Relaxed structures from a DFT study of a free-standing (001) film of 6 cation layers cut from polar orthorhombic (Pca21) HfO2; polar axis c, with 2 H2O taken up on each face per 26 Å² cell, faces named by its polarization as cut

They can include metastable forms, forms that only their symmetry keeps from distorting, and reference structures, such as a clean host or a free molecule. Many lattices were held, and may come from another functional. Learned potentials proposed many of the starting structures, and made any amorphous part.

A film (8 H, 12 Hf and 28 O atoms), relaxed in r2SCAN+rVV10:
48
Lattice="5.0147 0 0 0 5.2247 0 0 0 31.2" pbc="T T F"
H 2.094 1.72 7.002
H 2.924 4.332 7.003
O 2.142 0.875 7.475
O 2.877 3.488 7.475
H 3.659 1.106 7.782
H 1.36 3.718 7.783
O 4.466 1.436 8.284
O 0.553 4.048 8.284
Hf 1.086 0.676 9.22
Hf 3.933 3.288 9.22
O 2.475 2 10.121
O 2.544 4.612 10.121
O 0.055 2.059 10.633
O 4.964 4.671 10.634
Hf 3.575 0.762 11.525
Hf 1.444 3.374 11.525
O 2.967 2.515 12.557
O 2.053 5.127 12.558
O 4.561 0.684 13.31
O 0.457 3.297 13.308
Hf 3.959 2.437 14.343
Hf 1.06 5.049 14.342
O 2.475 1.117 15.227
O 2.543 3.729 15.23
O 4.982 3.825 15.75
O 0.036 1.214 15.752
Hf 1.452 2.505 16.64
Hf 3.564 5.116 16.633
O 2.942 1.62 17.681
O 2.072 4.241 17.682
O 0.435 2.451 18.414
O 4.581 5.053 18.409
Hf 3.97 1.56 19.454
Hf 1.059 4.189 19.459
O 2.546 2.844 20.306
O 2.487 0.227 20.376
O 0.047 0.363 20.86
O 4.986 2.966 20.874
Hf 1.465 1.672 21.763
Hf 3.551 4.225 21.756
O 2.975 0.745 22.802
O 2.11 3.341 22.762
H 0.846 3.879 23.248
H 3.722 1.222 23.257
O 0.264 1.499 23.474
O 4.908 4.222 23.459
H 0.048 5.169 23.737
H 0.484 2.091 24.198

A film (8 H, 12 Hf and 28 O atoms), relaxed in r2SCAN+rVV10:
48
Lattice="5.0147 0 0 0 5.2247 0 0 0 31.2" pbc="T T F"
H 2.461 1.056 7.003
H 4.91 1.074 7.297
O 2.897 0.785 7.815
H 1.34 2.771 7.751
O 2.072 3.387 7.949
H 3.938 4.685 7.873
O 0.328 1.411 8.089
O 4.631 4.054 8.166
Hf 3.646 2.412 9.11
Hf 1.318 4.98 9.138
O 2.282 1.26 10.256
O 2.756 3.89 10.309
O 4.746 1.829 10.689
O 0.306 4.445 10.763
Hf 3.661 0.187 11.657
Hf 1.36 2.791 11.663
O 2.653 1.687 12.778
O 2.39 4.296 12.797
O 4.868 0.546 13.256
O 0.167 3.152 13.261
Hf 3.854 2.087 14.374
Hf 1.174 4.699 14.372
O 2.768 0.439 15.334
O 2.258 3.048 15.337
O 0.197 1.066 15.741
O 4.827 3.678 15.741
Hf 1.145 2.476 16.917
Hf 3.879 5.088 16.916
O 2.492 1.25 17.936
O 2.532 3.863 17.937
O 4.978 1.045 18.303
O 0.045 3.658 18.303
Hf 3.62 2.45 19.301
Hf 1.403 5.062 19.301
O 2.672 0.943 20.441
O 2.351 3.555 20.441
O 4.858 2.154 20.916
O 0.166 4.766 20.916
Hf 3.885 0.614 22.049
Hf 1.137 3.227 22.049
O 2.821 2.298 22.935
O 2.202 4.91 22.936
H 1.581 0.397 23.203
H 3.442 3.009 23.203
O 0.349 1.54 23.338
O 4.674 4.152 23.338
H 0.071 1.865 24.197
H 4.951 4.477 24.197

A film (8 H, 12 Hf and 28 O atoms), relaxed in r2SCAN+rVV10:
48
Lattice="5.0147 0 0 0 5.2247 0 0 0 31.3" pbc="T T F"
H 2.447 0.105 6.986
H 2.572 2.717 6.986
O 2.164 0.434 7.842
O 2.855 3.046 7.841
H 0.922 1.583 7.995
H 4.098 4.195 7.994
O 0.305 2.296 8.263
O 4.715 4.908 8.263
Hf 3.63 1.362 9.136
Hf 1.39 3.974 9.137
O 2.32 2.417 10.262
O 2.699 5.03 10.262
O 4.835 1.085 10.766
O 0.185 3.697 10.766
Hf 1.082 2.179 11.901
Hf 3.938 4.791 11.901
O 2.497 0.932 12.842
O 2.523 3.544 12.841
O 0.014 0.778 13.295
O 5.006 3.39 13.295
Hf 3.573 2.144 14.227
Hf 1.446 4.757 14.228
O 2.808 0.523 15.338
O 2.211 3.135 15.336
O 4.721 2.067 15.923
O 0.3 4.682 15.925
Hf 3.955 0.451 17.035
Hf 1.063 3.062 17.034
O 2.497 1.814 17.959
O 2.524 4.422 17.965
O 0.015 1.669 18.425
O 5.002 4.276 18.422
Hf 1.438 0.416 19.346
Hf 3.578 3.031 19.365
O 2.711 1.49 20.482
O 2.3 4.106 20.509
O 0.2 0.233 20.973
O 4.781 2.83 21.03
Hf 3.898 1.24 22.129
Hf 1.055 3.916 22.138
O 2.17 0.334 23.004
O 2.791 2.938 23.049
H 1.491 0.983 23.28
O 0.347 2.235 23.446
O 4.622 4.854 23.378
H 3.869 4.231 23.473
H 2.396 2.593 23.858
H 5.007 2.444 24.314

A film (8 H, 12 Hf and 28 O atoms), relaxed in r2SCAN+rVV10:
48
Lattice="5.0147 0 0 0 5.2247 0 0 0 31.4" pbc="T T F"
H 2.033 0.384 6.991
H 2.462 2.531 7.452
O 2.252 0.976 7.715
O 2.616 3.478 7.73
H 3.808 1.256 7.929
H 1.663 3.823 7.938
O 4.555 1.735 8.383
O 0.399 4.364 8.421
Hf 1.047 0.805 9.424
Hf 3.976 3.477 9.43
O 2.465 2.113 10.328
O 2.541 4.734 10.314
O 0.024 2.25 10.81
O 4.982 4.858 10.88
Hf 3.557 0.915 11.733
Hf 1.453 3.511 11.728
O 2.084 0.017 12.777
O 2.938 2.639 12.783
O 4.592 0.859 13.502
O 0.432 3.462 13.502
Hf 1.058 5.191 14.548
Hf 3.964 2.58 14.555
O 2.479 1.253 15.439
O 2.543 3.867 15.439
O 0.036 1.354 15.96
O 4.986 3.969 15.959
Hf 3.565 0.03 16.85
Hf 1.456 2.642 16.844
O 2.939 1.759 17.896
O 2.086 4.362 17.898
O 0.429 2.584 18.614
O 4.591 5.205 18.622
Hf 3.96 1.711 19.67
Hf 1.049 4.307 19.665
O 2.474 0.365 20.519
O 2.531 2.972 20.588
O 0.033 0.489 21.085
O 4.972 3.109 21.071
Hf 1.468 1.745 21.969
Hf 3.554 4.418 21.974
O 2.906 0.859 22.978
O 2.045 3.489 23.015
H 4.169 1.399 23.46
H 1.3 3.967 23.47
O 0.108 1.744 23.668
O 4.756 4.246 23.685
H 4.968 2.692 23.946
H 4.535 4.836 24.409
